DFT (r2SCAN) run on amorphous oxide of In and Zn in the atomic ratio 1:3, Zn atom (bonded to 4 O; 2.42 Å from the defect) at interstitial H (charge -1; as a hydroxyl; nearest metals Zn at 2.3 Å, Zn at 2.4 Å, Zn at 2.5 Å, Zn at 2.5 Å and Zn at 2.5 Å) (remark: not checked against measurements; a learned potential made the glass; it may ionize in a larger cell; metals trap two of the electrons, and in HSE06 such forms are almost never as stable as charge +1; without the cell's charged background, about 0.2 eV higher per unit of positive charge; with the core hole its sign may differ) finished: Zn 1s binding energy shift in the initial-state approximation, relative to the Zn mean in the pristine film = 0.19 eV, initial-state ΔBE(Zn 1s) vs. the same atom without the defect = 0.34 eV
DFT (r2SCAN) run on amorphous oxide of Ga and Zn in the atomic ratio 1:5, Zn atom (bonded to 4 O; to 3 O without the defect; 3.78 Å from the defect) at an O vacancy with one H 2.5 Å away (charge -1; as H on metal; the missing O was bonded to 1 Ga and 3 Zn; the metals nearest to the vacant site are Ga at 1.6 Å, Zn at 1.6 Å, Zn at 1.7 Å, Zn at 2.5 Å and Ga at 3.2 Å) (remark: not checked against measurements; a learned potential made the glass; metals trap two of the electrons, and in HSE06 such forms are almost never as stable as charge +1; without the cell's charged background, about 0.2 eV higher per unit of positive charge; with the core hole its sign may differ) finished: Zn 1s binding energy shift in the initial-state approximation, relative to the Zn mean in the pristine film = 0.38 eV, initial-state ΔBE(Zn 1s) vs. the same atom without the defect = -0.26 eV
DFT (r2SCAN) run on amorphous Ga-Zn oxide (Ga:Zn = 1:2), Zn atom (bonded to 4 O; 3.51 Å from the defect) at an O vacancy with one H 3.8 Å away (charge -1; as H on metal; the missing O was bonded to 2 Ga and 1 Zn; the metals nearest to the vacant site are Zn at 1.7 Å, Ga at 1.8 Å, Zn at 2.1 Å, Zn at 2.4 Å and Zn at 2.8 Å) (remark: not checked against measurements; a learned potential made the glass; metals trap two of the electrons, and in HSE06 such forms are almost never as stable as charge +1; without the cell's charged background, about 0.2 eV higher per unit of positive charge; with the core hole its sign may differ) finished: Zn 1s binding energy shift in the initial-state approximation, relative to the Zn mean in the pristine film = -0.33 eV, initial-state ΔBE(Zn 1s) vs. the same atom without the defect = -0.08 eV
DFT (r2SCAN) run on amorphous In-Zn oxide (In:Zn = 1:5), Zn atom (bonded to 4 O; 3.86 Å from the defect) at an O vacancy (charge 0; the missing O was bonded to 1 In and 3 Zn; nearest metals Zn at 1.7 Å, Zn at 1.9 Å, Zn at 2.0 Å, In at 2.6 Å and Zn at 3.1 Å) (remark: not checked against measurements; a learned potential made the glass; it may ionize in a larger cell; with the core hole its sign may differ) finished: Zn 1s binding energy shift in the initial-state approximation, relative to the Zn mean in the pristine film = -0.21 eV, initial-state ΔBE(Zn 1s) vs. the same atom without the defect = 0.04 eV